{"compound": "bare CoSi2(111), ending in a Si-Co-Si trilayer", "system": "Si atom (in F3Si; bonded to 3 F, and to Co of the surface) of reacted SiF4 (split into F3Si (on Co) and F (on Si)), coverage 0.91 per nm²", "method": "r2SCAN+rVV10", "remark": "other products may be lower", "shortest Si–F bond [Å]": 1.59, "longest Si–F bond [Å]": 1.60, "adsorbate–substrate bond distance d(Si–Co) [Å]": 2.29, "z − z(top heavy atom of the adsorbate-free surface) [Å]": 1.9}
{"compound": "gaseous B(OH)2⁺", "system": "singlet, cation of: dihydroxoboron", "method": "ωB97X-D3(BJ)", "Hirshfeld charge on B [e]": 0.67, "net charge of each hydroxo group from Hirshfeld population analysis [e]": 0.17}